the scandium titanium nitride ScTi2N (Cmmm, #65) was studied in Meep, on r2SCAN, where its extinction ratio of the wire-grid polarizer at 365 nm equals 20.5 dB and its optical transmittance of the wire grid at a wavelength of 365 nm equals 64 %.